DFT results

With r²SCAN, we obtain for Mg5In (space group R32) a mean atomic volume of 22.5 A^3/atom. Measurements on La2Se3 (I-43d) find a band gap of 2.3 eV. With PBEsol, we obtain for La2Se3 (space group C2/m) a calculated minimum direct energy gap of 1.696 eV. Calculations on ordered Rb3AuI0.5Br1.5 (space group C2) with HSE06 yield an average electron effective mass of 0.70 m0. Calculations on ScPb2TaO6 (space group Amm2) with PBEsol yield a direction-averaged hole mass mh (harmonic mean) of 0.570 m0, a VRH shear modulus G of 53.33 GPa, a VRH-averaged elastic modulus E of 139.5 GPa, a Hill-averaged Poisson ratio of 0.308 and a polycrystalline longitudinal sound velocity of 4.628 km/s. Calculations on Pd5Sn (space group C2) (in the Ag5Sn lattice) with r²SCAN yield a DOS near EF (about ±0.2 eV) of 0.713 states/eV per atom. With HSE06+D3(BJ), we obtain for AsSeBr (space group P21/m) a frequency of the lowest Γ-point optical mode (negative values denote imaginary frequencies) of 46.84 cm^-1. Calculations on ordered Bi2S1.5Se0.5Te (space group R3m) with r2SCAN+rVV10 yield a mean atomic volume of 29.3 A^3/atom. With N12, we obtain for LiNbOsPb (space group F-43m) (in the LiNbOsSn lattice) (remark: without LO-TO splitting) a highest Γ-point phonon frequency of 436 cm^-1. With r²SCAN, we obtain for ordered In0.25Al0.75N (space group R3m) (under biaxial strain of +2.4% in the (0001) plane) a mean atomic volume of 12.1 A^3/atom. With SCAN+rVV10, we obtain for Cu2GaSi (space group P4/mmm) (remark: doubtful: it includes the strain energy of another functional's geometry) a ΔHf of 0.10 eV atom⁻¹. With HSE06, we obtain for VNbMoP3 (space group R3) ((0001) in-plane biaxial strain of +1.6%, no out-of-plane cell relaxation) a DOS near EF (about ±0.2 eV) of 0.409 states/eV per atom, an E_strain of 9.283 meV per atom and a mean biaxial stress (tension positive) of 6.370 GPa. With HSE06+D3, we obtain for ordered YOBr0.5I0.5 (space group P4mm) (shear strain of +2.25% between the [110] and [001] directions) an average nearest-neighbor distance of 2.564 Å, a shortest O–neighbor distance in the first coordination shell of 2.222 Å and a distance from O to its farthest first-shell neighbor of 2.225 Å. Calculations on Zr2VS2Se4 (space group P3m1) with r2SCAN+D3(BJ) (remark: without LO-TO splitting) yield a highest Γ-point phonon frequency of 335 cm^-1. Calculations on Na3InP2 (space group Ibam) (under biaxial strain of -3% in the (001) plane) with r2SCAN+D3(BJ)-ATM yield a frequency of the lowest Γ-point optical mode (negative values denote imaginary frequencies) of 25.21 cm^-1, an average high-frequency dielectric constant of 6.746 and a directionally averaged long-wavelength refractive index of 2.597. Experiment gives AgGaS2 (I-42d) a formation enthalpy of -302.8 kJ/mol (298 K, EMF). With PBEsol, we obtain for AgGaS2 (space group R-3m) a ΔHf of -0.40 eV atom⁻¹. Calculations on BeZnSe2 (space group Pmc21) with MACE-MPA-0 (machine-learned potential) yield a ΔHf of -0.74 eV atom⁻¹. With PBEsol+D3(BJ), we obtain for Ca2Al2Se5 (space group P-3m1) a mean atomic volume of 24.3 A^3/atom. With PBEsol, we obtain for RuPt2Ag (space group P4/mmm) a mean atomic volume of 15.0 A^3/atom. With rVV10, we obtain for InSiTe3 (space group C2/m) a calculated band gap of 0.30 eV. With optB88-vdW, we obtain for half-Heusler HfPtGe (space group F-43m) (uniaxially strained by +2.4% along [001]) a calculated minimum direct energy gap of 0.860 eV. With WC, we obtain for InSn (space group Fddd) a DOS near EF (about ±0.4 eV) of 0.500 states/eV per atom. With PBEsol, we obtain for RbSnGaF6 (space group P1) a mean atomic volume of 16.6 A^3/atom. With r2SCAN+D4, we obtain for CdAl4P4S (space group R3m) a direction-averaged hole mass mh (harmonic mean) of 0.441 m0. With r²SCAN, we obtain for RuPt2 (space group Immm) a ρ of 18.55 g/cc, an average nearest-neighbor distance of 2.709 Å, an a-axis lattice constant of 2.753 Å, a b-axis lattice constant of 3.881 Å, a c of 8.231 Å and an average distance from the Ru site to its 12 nearest neighbors of 2.743 Å.